First-principles data

MACE-MPA-0 (machine-learned potential) run on Ag12Sr2Ba (space group Fmmm) finished: isotropic shear modulus μ (Hill approximation) = 9.40 GPa, modulus of elasticity (Hill average) = 26.25 GPa, maximum zone-centre vibrational frequency of the computational cell = 161.3 cm⁻¹, enthalpy of mixing ΔH_mix from the I4/mmm end members SrAg4 and BaAg4 = 3.355 meV atom⁻¹, isotropic Poisson ratio (VRH) = 0.397, longitudinal wave velocity of the polycrystalline aggregate = 2.766 km s⁻¹
PBEsol run on Zn3AuSr2 (space group Fmmm), V_Au^×, vs. pure elements, 36 atoms/cell finished: defect formation enthalpy ΔH_f = 1.72 eV
HSE06 run on (001) lithium cadmium borate surface (space group P-1), t_film = 11.0 Å finished: calculated bandgap energy = 4.32 eV
r2SCAN run on InAlO3 (space group R3c), (11-20) surface, 7.7 Å film finished: E_surf = 1.50 J/m^2
rev-vdW-DF2 run on ordered W0.5Mo0.5O2 (space group P-6m2), V_Mo^×, +2% biaxial (0001) strain, 24-atom supercell, elemental reference states finished: defect formation enthalpy ΔH_f = 6.00 eV
PBEsol run on GeSi3C3Sn (space group C2), P_C (site 4 of 4), 1 in every 12 substituted finished: calculated max. energy gap near E_F = 0.247 eV, calculated highest occupied to lowest unoccupied eigenvalue gap = 0.000 eV
PBEsol run on TiHf2S5Se, Sb_Hf (next to 6 S) in a sheet, 16.7% Sb doping finished: electron work function = 5.83 eV
DD-RSH-CAM run on CuSrLiF6 (space group P312), Br_F, 1 in every 18 substituted finished: calculated highest occupied to lowest unoccupied eigenvalue gap = 4.518 eV, M_tot per cell = 6 μ_B, maximum local spin moment = 1.619 μ_B
PBEsol run on (001) ZnRhMg surface (space group I4/mmm), t_film = 20.4 Å (remark: doubtful) finished: electronic density of states near the Fermi level (within about 0.2 eV) = 0.440 states/eV per atom
r2SCAN run on Ga2RhSc3 (space group P4/mmm), Sc_Rh^×, 24-atom supercell finished: electronic density of states near the Fermi level (within about 0.4 eV) = 0.610 states/eV per atom
PET-OMat-S (machine-learned potential) run on Ga2AuLa (space group Cmcm) finished: ΔE_f = -0.70 eV atom⁻¹
HSE06 run on MgGaAlO4 (space group Cm), Pb substituting for Al (6-fold site), 1 in 8 finished: calculated max. energy gap near E_F = 2.292 eV, calculated highest occupied to lowest unoccupied eigenvalue gap = 0.971 eV, M_tot per cell = 1 μ_B, maximum local spin moment = 0.200 μ_B